DFT results

HfTiB2 (P4/mmm)
functional: DFT (LDA)
ΔEf: -0.3 eV atom⁻¹

MoSi₃C₄ (P3m1, #156)
functional: PET-OMAD-S (machine-learned potential)
ΔEf: 0.0 eV atom⁻¹

MoP (P6̄m2, #187)
functional: DFT-PBE
ΔEf: -0.7 eV atom⁻¹

BeWO₄ (F4̄3m, #216)
functional: DFT-PBEsol
ΔEf: -2.4 eV atom⁻¹

CuAg2Sn (Fm-3m)
functional: LAK
ΔEf: 0.2 eV atom⁻¹

W2TaC3 (P-6m2)
functional: DFT-PBEsol
ΔEf: -0.3 eV atom⁻¹

InBNSb (R3m, #160)
functional: DFT (LDA)
ΔEf: 0.0 eV atom⁻¹

LuNiBC (P4/nmm, #129)
functional: DFT-r2SCAN
ΔEf: -0.7 eV atom⁻¹

Sr₂PdO₃ (Immm, #71)
functional: DFT-r2SCAN
ΔEf: -2.3 eV atom⁻¹

MoSiAs (P4/nmm, #129)
functional: DFT-r2SCAN
ΔEf: -0.3 eV atom⁻¹

TlMgBi (P4/nmm, #129)
functional: DFT-PBEsol
ΔEf: -0.2 eV atom⁻¹

CuMgPdSn (F4̄3m, #216)
functional: optB88-vdW
ΔEf: -0.4 eV atom⁻¹